DFT results

Task: estimate the rev-vdW-DF2 result for tetragonal CaLa₂GeN (space group P4/mmm, #123) (remark: doubtful: it includes the strain energy of another functional's geometry).
Answer: formation energy -0.97 eV/atom